Computed values

r2SCAN+rVV10 on rescaled r2SCAN geometries gives interstitial He in OsAl (space group Pm$\bar{3}$m) (ground-state configuration, 2 Os and 4 Al around He, gaseous He as reservoir) (remark: not checked against measurements) a solution energy E$_{sol}$ excluding zero-point energy of 5.00 eV and an E$_{sol}$ incl. r2SCAN ZPE of 5.09 eV. DD-PBE0 on r2SCAN geometries predicts that interstitial Rh in Si-rich a-SiN:H (13 at.% H) (charge state -1, E$_F$ at midgap, averaged over the lowest-energy site of each cell) (remark: not checked against measurements; the glass is a bond-switching model) has an E$_{sol}$ (ref. free Rh atom) of -4.36 eV.